Calculated properties

| Crystal | Case | Theory | Remark | Result |
|---|---|---|---|---|
| a-TiO₂ at 4.1 OH nm⁻² with surface-bound O-Mo(PhEt)(PhEt·H)* from the bis(ethylbenzene)molybdenum + O-H* step that moves H onto a PhEt ring | reaction Mo(PhEt)(PhEt·H)* + H2 → Mo(PhEt·H)(H2)* + PhEt (with the co-reactant's H-H bond parted), in-plane cell area 1.46 nm², pressure of the gas 10 Pa | transition-state theory on HSE06-D3(BJ)//r2SCAN+rVV10 | not checked against measurements; a higher saddle may lie on the way; a lower path may exist; an unconfirmed saddle; from a constrained structure, not a true saddle; its electronic state is in doubt; one patch of a glass that a learned potential made; the precursor's own reaction is doubtful | log10(r_net / s⁻¹) per site at 150 °C, competing reactions neglected -10.9; log10(r_net / s⁻¹) per site at 250 °C, competing reactions neglected -8.1; log10(r_net / s⁻¹) per site at 350 °C, competing reactions neglected -6.1; log10(r_net / s⁻¹) per site at 450 °C, competing reactions neglected -4.7 |
| a-SiO₂ slab with 4.1 surface OH per nm² | reaction O-[C3H9Si]* + NiCp2 → O-Ni(C5H5)* + [C3H9Si]C5H5 (NiCp2 = bis(cyclopentadienyl)nickel) at a full inhibitor layer of (dimethylamino)trimethylsilane (bound by SiMe3(NMe2) + H* → SiC3H9* + C2H7N; 2.8 per nm²), in-plane cell area 1.45 nm², pressure of the gas 10 Pa | transition-state theory on HSE06-D3(BJ)//r2SCAN+rVV10 | not checked against measurements; its electronic state is in doubt; one patch of a glass that a learned potential made; the slab has a lower form; with estimated vibrations | log10(r_net / s⁻¹) per site at 150 °C, competing reactions neglected -33.9; log10(r_net / s⁻¹) per site at 250 °C, competing reactions neglected -27.4; log10(r_net / s⁻¹) per site at 350 °C, competing reactions neglected -23.0 |
| amorphous WO3 with 4.1 OH per nm² (a model of tungsten's native oxide), carrying the product of MoO2(acac)2 → MoO2(acac)* + acac* | reaction MoO2(acac)* + H2 → (MoO2(acac)·H2)* (with its H-H bond parted), in-plane cell area 1.46 nm², pressure of the gas 10 Pa | transition-state theory on rev-vdW-DF2//r2SCAN+rVV10 | not checked against measurements; a spin crossing wasn't calculated; one patch of a glass that a learned potential made; other bonds change too; the path was followed in a higher electronic state; the precursor's own reaction is doubtful; with estimated vibrations | log10(r_net / s⁻¹) per site at 150 °C, competing reactions neglected -16.0; log10(r_net / s⁻¹) per site at 250 °C, competing reactions neglected -13.0; log10(r_net / s⁻¹) per site at 350 °C, competing reactions neglected -12.6; log10(r_net / s⁻¹) per site at 450 °C, competing reactions neglected -12.4 |
| amorphous HfO2 with 6.7 OH per nm² | reaction [C6H6N]* + HfCp(OMe)3 → OMe* + [C6H6N]Hf(C5H5)(OMe)2 (HfCp(OMe)3 = (cyclopentadienyl)trimethoxohafnium) at a full inhibitor layer of aniline (bound by aniline + OH* → C6H6N* + H2O; 4.2 per nm²), 1.19 nm² cell, gas at 10 Pa | transition-state theory on HSE06-D3(BJ)//r2SCAN+rVV10 | not checked against measurements; one patch of a glass that a learned potential made; with estimated vibrations | log10(r_net / s⁻¹) per site at 150 °C, competing reactions neglected -21.0; log10(r_net / s⁻¹) per site at 250 °C, competing reactions neglected -18.3; log10(r_net / s⁻¹) per site at 350 °C, competing reactions neglected -16.5 |